{"formula": "niobium phosphide", "sg": "#109", "case": "Nb-site Ta (Ta(Nb)), 1/18 substitution", "xc": "r²SCAN", "lattice constant a [Å]": 3.340, "lattice constant c [Å]": 11.44, "mean distance from the doped site to its 6 nearest neighbours [Å]": 2.539, "change in volume per atom [%]": -0.077}
{"formula": "Si₈C₇Ge", "sg": "#6", "xc": "GGA-PBEsol", "lattice constant a [Å]": 5.552, "lattice constant b [Å]": 3.125, "lattice constant c [Å]": 10.68, "β of the conventional cell [°]": 99.85}
{"formula": "cobalt chromite", "sg": "#141", "case": "Co-site Sb (Sb(Co)), 1/4 substitution", "xc": "r²SCAN", "lattice constant a [Å]": 5.982, "lattice constant c [Å]": 8.423, "mean distance from the doped site to its 4 nearest neighbours [Å]": 2.117, "change in volume per atom [%]": 4.516}
{"formula": "iron antimonate", "sg": "#65", "xc": "GGA-PBEsol", "lattice constant a [Å]": 6.454, "lattice constant b [Å]": 6.683, "lattice constant c [Å]": 3.092}
{"formula": "SnPtS₃Se", "sg": "#156", "case": "with -0.8% equibiaxial strain parallel to (0001) in the ordered crystal's frame", "xc": "PBE+D3(BJ)", "lattice constant a [Å]": 3.618, "lattice constant c [Å]": 11.13}
{"formula": "Ga₄Te₂SeS", "case": "two-dimensional crystal", "xc": "GGA-PBEsol", "lattice constant a [Å]": 3.873, "lattice constant b [Å]": 6.667, "mean distance to the nearest neighbour [Å]": 2.468, "height between the outermost atoms [Å]": 5.112, "mean distance from Ga to its 4 nearest neighbours [Å]": 2.514}
{"formula": "GeSb₂Se₂Te₂", "sg": "#166", "xc": "r²SCAN", "lattice constant a [Å]": 4.153, "lattice constant c [Å]": 38.35, "density [g/cm³]": 6.341, "mean distance to the nearest neighbour [Å]": 2.906, "shortest distance between two atoms [Å]": 2.813}
{"formula": "Al3P2As", "sg": "P3m1", "xc": "GGA-PBEsol", "lattice constant a [Å]": 3.921, "lattice constant c [Å]": 9.603, "density [g/cm³]": 2.829, "mean distance to the nearest neighbour [Å]": 2.384, "shortest distance between two atoms [Å]": 2.371}
{"formula": "Ga₂NP", "sg": "#156", "case": "Ga-site Si (Si(Ga)) (next to 1 N), 12.5% Si substitution", "xc": "GGA-PBE", "lattice constant a [Å]": 3.563, "lattice constant c [Å]": 5.861, "mean distance from the doped site to its nearest neighbour [Å]": 1.786, "change in volume per atom [%]": -0.181}
{"formula": "La-Ir compound LaIr₂", "sg": "#227", "xc": "GGA-PBE", "lattice constant a [Å]": 7.739, "observed": "a = 7.686 Å (C15 Cu2Mg type)"}
{"formula": "Cd-Au-Ag compound Cd₂AuAg", "sg": "#225", "xc": "LDA", "lattice constant a [Å]": 6.539, "observed": "a = 6.646 Å (Heusler, 24.82 Ag, 25.11 Au, 50.07 at.% Cd)"}
{"formula": "Cu-In-Al compound CuInAl", "sg": "#38", "xc": "GGA-PBE", "lattice constant a [Å]": 9.041, "lattice constant b [Å]": 5.128, "lattice constant c [Å]": 9.099}
{"formula": "Pd6GeSi2", "sg": "P3", "xc": "GGA-PBE", "lattice constant a [Å]": 6.638, "lattice constant c [Å]": 3.482}
{"formula": "HfZrN (hafnium zirconium nitride)", "sg": "#65", "case": "N-site C (C(N)) (next to 4 Hf and 2 Zr), 1/8 substitution", "xc": "r²SCAN", "lattice constant a [Å]": 7.542, "lattice constant b [Å]": 7.675, "lattice constant c [Å]": 3.289, "mean distance from the doped site to its 6 nearest neighbours [Å]": 2.278, "change in volume per atom [%]": 0.698}
{"formula": "SnGeSb₄Te₈", "sg": "#12", "xc": "rVV10", "lattice constant a [Å]": 7.620, "lattice constant b [Å]": 4.399, "lattice constant c [Å]": 27.94}
{"formula": "BaTiO3", "sg": "Pmm2", "case": "under -1% of biaxial strain in the (100) plane", "xc": "GGA-PBEsol", "lattice constant a [Å]": 3.916, "lattice constant b [Å]": 3.982, "lattice constant c [Å]": 4.003}
{"formula": "Cd5S3SeTe", "sg": "R3m", "case": "As substituting for Te, 1 in 4", "xc": "GGA-PBEsol", "lattice constant a [Å]": 4.208, "lattice constant c [Å]": 52.28, "mean distance from the doped site to its 4 nearest neighbours [Å]": 2.561, "change in volume per atom [%]": -1.390}
{"formula": "KVH₃ (potassium vanadium hydride)", "sg": "#221", "xc": "r²SCAN", "lattice constant a [Å]": 3.885}
{"formula": "Pb2HfSnO6", "sg": "Pmm2", "xc": "GGA-PBEsol", "lattice constant a [Å]": 4.098, "lattice constant b [Å]": 8.154, "lattice constant c [Å]": 4.167, "density [g/cm³]": 9.630, "mean distance to the nearest neighbour [Å]": 2.128, "mean distance from Hf to its 6 nearest neighbours [Å]": 2.073}
{"formula": "Mg₂SnSiO₆", "sg": "#146", "case": "Si-site Ge (Ge(Si)), 1/7 substitution", "xc": "r²SCAN", "lattice constant a [Å]": 5.041, "lattice constant c [Å]": 13.67, "mean distance from the doped site to its 6 nearest neighbours [Å]": 1.907, "change in volume per atom [%]": 0.793}
{"formula": "Zn-In compound ZnIn₂", "sg": "#140", "case": "Zn-site Cd (Cd(Zn)), 12.5% Cd substitution", "xc": "GGA-PBEsol", "remark": "doubtful: the k-mesh, or the interpolation on it, may be too coarse", "lattice constant a [Å]": 7.075, "lattice constant c [Å]": 5.252, "mean distance from the doped site to its 2 nearest neighbours [Å]": 2.711}
{"formula": "In5GaN6", "sg": "P3m1", "xc": "GGA-PBEsol", "lattice constant a [Å]": 3.477, "lattice constant c [Å]": 16.95}
{"formula": "ScVC2", "sg": "R-3m", "xc": "GGA-PBE", "lattice constant a [Å]": 3.073, "lattice constant c [Å]": 15.44}
{"formula": "Cs₄AgAu₃O₄ (cesium silver gold oxide)", "sg": "#42", "xc": "r²SCAN", "lattice constant a [Å]": 6.204, "lattice constant b [Å]": 14.60, "lattice constant c [Å]": 14.32}